AuNa3O [Pm-3m] (+3% biaxial strain in the (001) plane, other dimensions held) was studied in r2SCAN meta-GGA, where its mean NN distance equals 2.492 Å, its minimum first-shell coordination distance d_min of O equals 2.267 Å and its maximum first-shell O–neighbour separation r_max equals 2.335 Å.